Computed values

According to r²SCAN, monoclinic BiSbO<sub>3</sub> (P2<sub>1</sub>/c) has a net magnetization of 0.00 μ_B/atom.